Simulation summary

Sr3Al2Hf3O12 (R3), neutral Al vacancy (site 2 of 2), 40-atom cell by DFT-r2SCAN -> average outward relaxation of the first-neighbor shell around the defect 0.220 Å, maximum host-atom displacement 0.314 Å
monoclinic HfGeN2O (#9), (010)-oriented surface, slab thickness = 12.3 Å by MACE-MPA-0 (machine-learned potential) -> surface energy σ 1.25 J/m^2
monoclinic Rb2HOCl (#11) by DFT-HSE06 -> cell volume per atom 25.0 Å^3/atom
ZrTiNb2Si8 (C222) by PET-OMat-S (machine-learned potential) -> E_f -0.54 eV per atom
hexagonal manganous bromide (#186), 2D slab, 3 monolayers by rev-vdW-DF2 -> magnetization M 1.67 μB/atom
monoclinic Mn2Al3Si2 (#8), (010)-oriented surface, slab thickness = 7.5 Å by DFT-PBEsol -> surface energy σ 2.02 J/m^2
orthorhombic Ca6Pt5Ag (#65), (010)-oriented surface, slab thickness = 14.6 Å by DFT-PBEsol -> work function Φ 2.95 eV
cubic Cu5Sn (#216), point defect Zn_Sn, sublattice concentration 1/4 by DFT-r2SCAN -> DOS within ~0.4 eV of E_F 0.369 states/eV per atom
orthorhombic Ru2CoNiAl4 (#65) by DFT-HSE06 -> DOS within ~0.4 eV of E_F 0.201 states/eV per atom
rhombohedral Rh2NiAl4 (#166), (0001)-oriented surface, slab thickness = 13.3 Å by DFT-r2SCAN -> DOS within ~0.2 eV of E_F 0.333 states/eV per atom
hexagonal LiO (P63/mmc), Cr substituting for Li (site 1 of 2), 1 in 36 by LDA+U -> net spin magnetisation per cell 2.998 μB, largest local spin magnetic moment μ_spin 2.499 μB
ordered InP0.5Sb0.5, (110)-oriented slab, ~9 Å thick, outermost P replaced by N by DFT-HSE06 -> VBM depth below vacuum 5.03 eV